First-principles data

[EAM (force field)] Fe2PtNi5 in #47: volume = 11 Å³ per atom
[r2SCAN+rVV10] WCrO6 in #38: lattice constant a = 7.080 Å, lattice constant b = 5.473 Å, lattice constant c = 5.542 Å, density = 5.132 g/cm³, mean distance to the nearest neighbour = 1.713 Å